DFT results

SnPt2S6 [C2/m] was studied in rev-vdW-DF2, where its ΔE<sub>f</sub> equals -0.5 eV/atom.
Within PBE, a (11-20)-oriented slab of AuAg (about 9 Å thick ({110} on the underlying cubic axes), with Zn for the outermost Ag) is found to have a work function of 4.0 eV.